{"compound": "reaction Rh(EtCp)(chd)* + O* → Rh(EtCp)* + cyclo[CH(O)CHCH2CH2CHCH]* on Rh(211) precovered with 7.9 O per nm²", "system": "1.78 nm² cell, chd: 1,3-cyclohexadiene", "method": "harmonic transition-state theory on optB88-vdW//rev-vdW-DF2", "remark": "the same calculation in rev-vdW-DF2 missed its lab check on clean surfaces' barriers; the layer rearranges into a higher form than its reference, and a lower one may exist; an adsorbate's ring lies on the surface, and has nearly left its metal; the barrier may be too high, as the path starts above the reactants' lowest state; the barrier may be too low, as DFT didn't follow the whole path; DFT didn't follow the whole path; may be too fast, as any rise to the separated fragments isn't counted", "log10 of the forward rate constant in site⁻¹ s⁻¹ at 200 °C and unit coverages": -17.1, "log10 of the forward rate constant in site⁻¹ s⁻¹ at 300 °C and unit coverages": -11.8, "log10 of the forward rate constant in site⁻¹ s⁻¹ at 400 °C and unit coverages": -8.1}
{"compound": "H2O2* + O* → OOH* + OH* over Mo(110) at an O precoverage of 10.7 per nm²", "system": "surface cell area 1.12 nm²", "method": "harmonic transition-state theory on RPBE//rev-vdW-DF2", "remark": "an adsorbed state may be short-lived; the layer has a lower arrangement that the search missed; the layer rearranges into a higher form than its reference, and a lower one may exist; only an estimate, as no saddle converged", "log10 of the forward rate constant in site⁻¹ s⁻¹ at 200 °C and unit coverages": 4.8, "log10 of the forward rate constant in site⁻¹ s⁻¹ at 300 °C and unit coverages": 6.1, "log10 of the forward rate constant in site⁻¹ s⁻¹ at 400 °C and unit coverages": 7.1}
{"compound": "surface reaction RuHF4(ads) + H(ads) → RuF4(ads) + H2(ads) on Ru(0001)", "method": "harmonic transition-state theory on RPBE//rev-vdW-DF2", "remark": "the saddle has no imaginary mode on a rigid slab", "log10 of the forward rate constant in site⁻¹ s⁻¹ at 200 °C and unit coverages": 3.5, "log10 of the forward rate constant in site⁻¹ s⁻¹ at 300 °C and unit coverages": 5.4, "log10 of the forward rate constant in site⁻¹ s⁻¹ at 400 °C and unit coverages": 6.7, "log10 of the backward rate constant in site⁻¹ s⁻¹ at 300 °C and unit coverages": 8.2}
{"compound": "reaction CH3CH2OH* → CH3CH2O* + H* on Ir(111) precovered with 1.9 hfac per nm²", "system": "1.61 nm² cell, hfac: hexafluoroacetylacetonate", "method": "harmonic transition-state theory on r2SCAN+rVV10//rev-vdW-DF2", "remark": "the same calculation in rev-vdW-DF2 missed its lab check on clean surfaces' barriers", "log10 k_fwd (s⁻¹) at 200 °C": 2.4, "log10 k_fwd (s⁻¹) at 300 °C": 4.3, "log10 k_fwd (s⁻¹) at 400 °C": 5.6, "log10 of the backward rate constant in site⁻¹ s⁻¹ at 300 °C and unit coverages": 8.3}